First-principles data

orthorhombic VAsO₄ (No. 62), element: V | PBEsol+U+V | average linear-response Hubbard U 6.31 eV | mean extended Hubbard parameter V for metal–ligand pairs (linear response) 1.19 eV | d-projected weight at the valence-band maximum (VBM) within PBEsol+U+V 37 %